Calculated properties

The (101) surface of Mo₄BSi (P4/mcc) (3.7 Å film) was studied in r2SCAN meta-GGA, where its near-Fermi-level density of states (DOS, window half-width ≈ 0.2 eV) equals 0.552 states/eV per atom.

The (110) surface of RuCo4Ni (Amm2) (4.3 Å film) was studied in HSE06 hybrid DFT, where its near-Fermi-level density of states (DOS, window half-width ≈ 0.2 eV) equals 0.212 states/eV per atom, its spin polarisation near the Fermi level equals 15.23 % and its highest spin magnetic moment among all atomic sites equals 2.296 Bohr magnetons.

The (110) surface of CoMn₃ (Fm3̄m) (6.0 Å film) was studied in HSE06 hybrid DFT, where its near-Fermi-level density of states (DOS, window half-width ≈ 0.2 eV) equals 0.364 states/eV per atom and its highest spin magnetic moment among all atomic sites equals 4.281 Bohr magnetons.

Within TM, the (100) surface of AgAuHf (P4/nmm) (5.1 Å film) is found to have a near-Fermi-level density of states (DOS, window half-width ≈ 0.2 eV) of 0.732 states/eV per atom.

Within rVV10, a freestanding sheet of Mo₃NbS₈ (Cm) (2 layers) is found to have a near-Fermi-level density of states (DOS, window half-width ≈ 0.2 eV) of 0.332 states/eV per atom.

Within r2SCAN meta-GGA, TiMo2RuN4 (P-3m1) is found to have a near-Fermi-level density of states (DOS, window half-width ≈ 0.2 eV) of 0.655 states/eV per atom.

B2 CdLu was studied in HSE06 hybrid DFT, where its near-Fermi-level density of states (DOS, window half-width ≈ 0.2 eV) equals 0.537 states/eV per atom and its average band velocity magnitude at E_F equals 7.027 10⁵ m/s.

The (010) surface of AuInAs₂ (C2/m) (7.4 Å film) was studied in HISS, where its near-Fermi-level density of states (DOS, window half-width ≈ 0.2 eV) equals 0.310 states/eV per atom.

Within DFT (PBEsol), CuWTi₂ (P4/mmm) is found to have a near-Fermi-level density of states (DOS, window half-width ≈ 0.2 eV) of 0.952 states/eV per atom, an average band velocity magnitude at E_F of 3.351 10⁵ m/s, an arithmetic mean of the Voigt and Reuss shear moduli of 59.67 GPa, a Young's modulus E in the Hill approximation of 159.7 GPa, a second-order elastic constant C11 of 245.7 GPa and a second-order elastic constant C12 of 154.8 GPa.

Within BEEF-vdW, the (100) surface of UAs₂ (P4/nmm) (9.8 Å film) is found to have a near-Fermi-level density of states (DOS, window half-width ≈ 0.2 eV) of 1.482 states/eV per atom, a spin polarisation near the Fermi level of 81.47 % and a highest spin magnetic moment among all atomic sites of 2.159 Bohr magnetons.

Within DFT (PBEsol), the (001) surface of Zn₂Au₂Ni (C2/m) (10.6 Å film) is found to have a near-Fermi-level density of states (DOS, window half-width ≈ 0.2 eV) of 0.436 states/eV per atom.

Within r2SCAN+rVV10, the (101̄0) surface of ZnCu₃Ca₂ (P6₃/mmc) (4.6 Å film) is found to have a near-Fermi-level density of states (DOS, window half-width ≈ 0.2 eV) of 0.582 states/eV per atom.